Calculated properties

Formula; Space group; Functional; Remark; B/G; Longitudinal wave velocity [km/s]; Transverse speed of sound [km/s]; Debye velocity [km/s]; Debye temperature [K]; κph,min [W/(m·K)]
Pt3Ga4; C2/m; r2SCAN meta-GGA; metallic, and in good metals electrons carry most of the heat; 3.20; 3.37; 1.58; 1.78; 202; 0.53
Mg3Ba2Si4; C2/m; r2SCAN meta-GGA; metallic, and in good metals electrons carry most of the heat; 1.25; 5.61; 3.48; 3.84; 395; 0.83
ScCuF5; C2/c; r2SCAN meta-GGA; -; 2.48; 6.15; 3.15; 3.53; 449; 1.3
ZnPdRhMn; F-43m; r2SCAN meta-GGA; metallic, and in good metals electrons carry most of the heat; 2.51; 5.13; 2.61; 2.93; 362; 0.99